Task: estimate the r2SCAN+rVV10 result for Mg3VS4 [P63/mmc].
Answer: ΔH_f -1.56 eV per atom

Task: estimate the r2SCAN+rVV10 result for ZrSn2Se4(101) [C2/m].
Answer: E_surf 0.20 J/m^2

Task: estimate the Meep, on r2SCAN+rVV10 with the gap of HSE06 result for ZnB2Se4 [I-4].
Answer: metalens zone efficiency at 532 nm 79 %

Q: What does PBEsol+DMFT at 600 K with no U on the anions and a fixed double counting, paramagnetic, from the conductivity under 0.5 eV give for PrFeOS2 [Pbcm] (double counting: fixed, bands: pbesol, kelvin: 600, wavelength: 633) (remark: as a metal, which may be false)?
A: The ħω_p (DMFT, σ(ω) integrated from 0 to 0.5 eV) is 1.76 eV.

Task: estimate the r²SCAN result for LiCuSb [P4/nmm].
Answer: ΔH_f -0.35 eV per atom

Task: estimate the r²SCAN result for ScAl2N3 [Cmc21].
Answer: max. k_t² 19.8 %, piezoelectric charge coefficient d_33 along the direction of its maximum 19.9 pC/N, maximum longitudinal piezoelectric stress coefficient 2.67 C m⁻², maximum e31,f 2.42 C m⁻², largest g_33 over all crystal orientations 103.6 mV m/N and maximum energy harvesting figure of merit e31,f²/ε 36.9 GPa

Task: estimate the r²SCAN result for Mg3ZnInAsSe4 [R3m].
Answer: volumetric mass density 4.09 g/cm3, signed distance to the hull of all other phases (positive above) 28 meV/atom and cohesion energy 3.30 eV per atom

Q: What does GGA-PBEsol give for WNiB [Pnma]?
A: The B_0 is 337 GPa.

Q: What does r²SCAN give for Cr3SiB4 [Pmmm]?
A: The shear modulus of elasticity is 173 GPa and the elastic modulus is 429 GPa.

When FeB (Pnma) is measured, the linear thermal expansion coefficient is 9.5 10⁻⁶/K (approximate, up to about 100 C).
Q: What does r²SCAN give for β-FeB [Pnma]?
A: The mean linear thermal expansion coefficient at 300 K within the full quasi-harmonic approximation (r2SCAN) is 7.6 ppm/°C and the degree of cancellation of the positive thermal expansivity contribution by negative-γ phonon modes at T = 300 K (r2SCAN meta-GGA) is 0.00 %.

Q: What does HSE06 with spin-orbit coupling where it matters, at 300 K give for GaAlSi2As2 [P63mc]?
A: The n-type DOS effective mass m_d* at the HSE06 level is 2.29 m_0.

Q: What does r2SCANh give for NaTaO3 [R-3c] (remark: without LO-TO splitting)?
A: The highest Γ-point phonon frequency is 971 1/cm.

Task: estimate the r2SCAN+U result for Ca2FeOsO6 [R32].
Answer: net magnetic moment μ 0.00 μ_B/atom

Task: estimate the r2SCAN+rVV10 result for DyInI3Br [P21/c].
Answer: ΔH_f -1.33 eV per atom

Task: estimate the HSE06, on the structure from r2SCAN, of the electrons alone, at long wavelengths result for GdAu3O6 [P-3m1].
Answer: birefringence Δn calculated with HSE06 0.513 and refractive index from the HSE06 hybrid functional 2.300

Task: estimate the HSEsol result for InAs.
Answer: net magnetic moment μ 0.00 μ_B/atom